Calculated properties

compound & space group & case & functional & ionization potential [eV] \\
\hline
TiSiO4 & P-421m & (001) surface, 5.7 Å film & LDA & 7.9 \\